[WC] monoclinic Ca₂ZnNAs(010) slab (P2₁/m), 5.7 Å thick (remark: doubtful: it includes the strain energy of another functional's geometry): surface energy = 1.25 J/m^2
[LDA] orthorhombic Ag₂CuAl₄(010) slab (Imm2), 9.6 Å thick (remark: doubtful: it includes the strain energy of another functional's geometry): surface energy = 1.34 J/m^2